Calculated properties

[DFT (r2SCAN)] PdAu6Zn5 [Cmmm, orthorhombic]: CIE L* = 84, colour parameter a* = 5, b* value = 5, CIE 1976 a,b chroma = 7
[DFT (r2SCAN)] Ni3Zn2Si [Cmmm, orthorhombic]: formation enthalpy = -0.36 eV/atom
[DFT (r2SCAN)] Sr3CaBi2O9 [P-1, triclinic]: elastic constant C44 = 47.8 GPa, elastic constant C55 = 57.2 GPa, elastic constant C66 = 41.7 GPa, elastic constant C14 = 4.1 GPa, elastic constant C15 = -2.9 GPa, elastic constant C16 = 10.6 GPa
[DFT (r2SCAN)] CsAlH4 [Pnma]: nearest-neighbour Al–H distance = 1.63 Å, nearest-neighbour Cs–H distance = 3.08 Å
[DFT (r2SCAN)] BaTbPuO6 [P-31c, trigonal]: total magnetic moment μ_tot excluding 4f electrons = 1 μB per formula unit, magnetisation excluding the 4f contribution = 0.073 T
[DFT (r2SCAN)] LaNpO2Te [Cmcm, orthorhombic]: nearest-neighbour Np–O distance = 2.33 Å, nearest-neighbour La–O distance = 2.41 Å, nearest-neighbour La–Te distance = 3.49 Å
[hybrid DFT (HSE06)] AlNbCl8 [Cmcm]: computed smallest direct gap = 3.29 eV, computed SOC-corrected band gap = 3.25 eV
[r²SCAN+rVV10 shifted to the HSE06 gap] CdGaSbSe [R3m]: zero-frequency electronic refractive index = 3.08, electronic contribution to the dielectric constant = 9.49, n at 589 nm = 3.43, birefringence in the long-wavelength limit = 0.144, birefringence value (Δn) at λ = 589 nm = 0.022, direct optical absorption onset E_onset at 1 μm⁻¹ = 1.08 eV
[DFT (r2SCAN)] Ba2In3GaAl4 [P-4m2]: n(Ga 4s) per atom summed over filled states = 1.2, DOS-weighted average of E − EF over occupied Ga 4s states = -6.00 eV, n(Ga 4p) per atom summed over filled states = 2.2, DOS-weighted average of E − EF over occupied Ga 4p states = -2.92 eV, n(Al 3p) per atom summed over filled states = 2.2, DOS-weighted average of E − EF over occupied Al 3p states = -3.09 eV
[DFT (r2SCAN)] La2Sn [I4/mmm, tetragonal]: first-neighbor distance r(La–La) = 3.11 Å, nearest-neighbour La–Sn distance = 3.42 Å
[r²SCAN+rVV10] Tl2CdSnTe4 [I-42m], 119Sn Mössbauer spectrum: Sn Mössbauer shift δ (w.r.t. CaSnO3 or SnO2) = 1.89 mm/s, Mössbauer quadrupole splitting of tin = -0.03 mm/s, electric field gradient (EFG) Vzz at tin nuclei = 0.33 ×10²¹ V/m², asymmetry parameter η of the Sn EFG tensor = 0.00
[DFT (r2SCAN)] Ta5RhIr4 [P4/mmm]: reflectance dip wavelength = 730 nm, reflectance at the dip = 38 %
[DFT (r2SCAN)] Ti2MoRh [P4/mmm, tetragonal]: Ti 3d partial density of states at the Fermi level per eV per Ti atom = 0.62, Mo 4d partial density of states at the Fermi level per eV per Mo atom = 1.14, Rh 4d partial density of states at the Fermi level per eV per Rh atom = 0.42
[DFT (r2SCAN)] Y6Ge3AsS2 [C2/m, monoclinic]: real dielectric function ε1(633 nm) = 2.9, dielectric loss factor ε″ at 633 nm wavelength = 8.8
[r²SCAN shifted to the HSE06 gap] Cs3SbCl2F6 [C2/m, monoclinic]: direct optical absorption onset E_onset at 1 μm⁻¹ = 4.50 eV, computed E_onset − Eg = 0.16 eV, direct optical absorption onset E_onset at 10 μm⁻¹ = 7.50 eV, α at 589 nm (direct transitions only) = 0.00 per μm, ideal solar cell efficiency for a 0.5 μm thick absorber with direct absorption only = 0.0 %
[r²SCAN+rVV10] C12H26O2 [P21/c]: effective electron mass in the b direction = 1.8 m₀, electron m* (∥ a) = 3.1 m₀, effective electron mass along c* = 16 m₀
[DFT (r2SCAN)] Zr2Fe2GeSiC [Cm, monoclinic]: elastic constant C46 = -4.7 GPa
[DFT (r2SCAN)] Zr2NbPt9 [P4/mmm, tetragonal]: DOS at the Fermi level = 0.47 per eV per atom
[DFT (r2SCAN)] CrMnBeAl [F-43m, cubic]: nearest-neighbour Cr–Be distance = 2.50 Å, nearest-neighbour Cr–Mn distance = 2.50 Å, nearest-neighbour Mn–Al distance = 2.50 Å
[DFT (r2SCAN)] ScCuSn [P-62m]: average volume per atom = 18.9 A^3/atom
[r²SCAN+rVV10] C12H8AgF3N2O4S [P-1, triclinic]: average volume per atom = 10.9 A^3/atom
[hybrid DFT (HSE06)] Tl2MgSn2S6 [C2/m, monoclinic]: computed Eg = 1.49 eV
[DFT (r2SCAN)] LaFe12B6 [R-3m, rhombohedral]: nearest-neighbour Fe–B distance = 2.06 Å, nearest-neighbour La–B distance = 3.07 Å
[DFT (r2SCAN)] KZn4AsP2 [R-3m, rhombohedral]: formation enthalpy = -0.41 eV/atom